First-principles data

At the GGA-PBE level, TiMg2GeO6 in R3, no. 146 (+1.6% equibiaxial strain in (0001), other strain components zero) (remark: doubtful) shows a directionally averaged hole effective mass (harmonic mean) of 1.885 mₑ.
At the r²SCAN level, TiSi3C4 in P3m1, no. 156 shows a directionally averaged hole effective mass (harmonic mean) of 0.700 mₑ.